First-principles data

Calculations on a neutral Zr vacancy in HfZrAl4 in F-43m (24-atom cell, from the pure elements) with DFT (PBEsol) yield a formation energy of 3.20 eV.
Calculations on a zirconium-on-tin substitution (ZrSn) in cassiterite (tin dioxide) (25% Zr-doped) with optB86b-vdW yield a calculated widest gap near the Fermi level of 1.652 eV and a calculated gap between filled and empty levels of 1.652 eV. In experiments on undoped SnO2 (P42/mnm), the band gap is 3.5 eV (approximate).